Computed values

r²SCAN+D3(BJ) run on CuNb2Se6 (C2/m), sheet, 2 layers finished: cleaving energy = 0.45 J m-2
r²SCAN+D3(BJ) run on rhombohedral Ta₂BSe₂ (R3̄m), 2D slab, 3 ML (remark: doubtful) finished: cleaving energy = 0.57 J m-2
rVV10 run on monoclinic ScSbSe₃ (P2₁/m), 2D slab, layer number N = 1 finished: cleaving energy = 0.34 J m-2
rVV10 run on rhombohedral vanadium diselenide (R3m), 2D slab, layer number N = 1 finished: cleaving energy = 0.44 J m-2